Calculated properties

[DFT (LDA)] orthorhombic Yb2AgAuIn4 in Amm2 (remark: doubtful): electronic density of states near the Fermi level (within about 0.2 eV) = 0.340 states/eV per atom
[r2SCAN+rVV10] monoclinic Hf2IrSi2 in C2/m: electronic density of states near the Fermi level (within about 0.2 eV) = 0.422 states/eV per atom
[r2SCAN-L] Sn2MnReO6 in Fm-3m (remark: doubtful): electronic density of states near the Fermi level (within about 0.2 eV) = 0.387 states/eV per atom, spin polarization ratio near the Fermi energy = -17.69 %, largest single-site spin moment (m_max) = 3.137 Bohr magnetons
[DFT (LDA)] tetragonal Ca2TaO4 in I4/mmm: electronic density of states near the Fermi level (within about 0.2 eV) = 0.347 states/eV per atom